Calculated properties

## Cs2 Ni1 O2(110) [I4/mmm]
r2SCAN+U results
surface energy: 0.17 J/m2

## HfNi4Pd [F-43m], (331) surface, no spin
PBEsol results
surface energy: 2.65 J/m2

## B2 ScPt(110)
r2SCAN results
surface energy: 1.27 J/m2

## Cl3 In1(111) [C2/m]
r2SCAN results
surface energy: 0.15 J/m2

## O5 Te2(102) [P2₁]
r2SCAN results
surface energy: 0.75 J/m2

## Ru3 Si2 Y1(30-31) [P6/mmm]
PBEsol results
surface energy: 2.18 J/m2

## Tc2 W1 Zr1(211) [Fm-3m]
r2SCAN results
surface energy: 3.01 J/m2

## Ag1 As1 O2(108) [Pbca]
r2SCAN results
surface energy: 0.14 J/m2